Crystal & Space group & Theory & Computed band gap [eV] \\
\hline
Ba16O15Sb & No. 69 & r2SCAN0 & 1.80 \\